Calculated properties

Calculations on gaseous CF3COMe (name: 1,1,1-trifluoroacetone) with G0W0@ωB97X-D3(BJ)//ωB97X-D3(BJ) (remark: not checked against measurements) yield a BE of occupied level 17 (levels counted from the highest, degeneracies grouped) of 41.4 eV.